Computed values

According to r²SCAN+rVV10 shifted to the HSE06 gap, ZnTlSbCl6 (space group P312) has a RI (long-wavelength limit) of 2.02, an ion-clamped dielectric constant of 4.06, an index of refraction at 589 nm of 2.10, a double refraction at long wavelengths of 0.023, an optical anisotropy Δn (589 nm) of 0.022 and a reciprocal dispersive power of 16.
According to r²SCAN, Y2Ru4Ge3P (space group P4mm) has a shear modulus of 77.9 GPa, a Young's modulus E of 199 GPa, a ν of 0.28, a mass density of 8.08 g/cm3, a B of 152 GPa and an AU of 0.18.
According to r²SCAN, Au3La2Si (space group Fmmm) has a partial DOS of La 5d states at EF per eV and La atom of 0.88, a partial DOS of La 4f states at EF per eV and La atom of 0.11, a partial DOS of Au 5d states at EF per eV and Au atom of 0.069 and a partial DOS of Si 3p states at EF per eV and Si atom of 0.45.
According to r²SCAN+U+rVV10, caesium manganese chloride (CsMnCl3) (space group Pm-3m) has a ΔE to next VB (same spin) of 0.00 eV.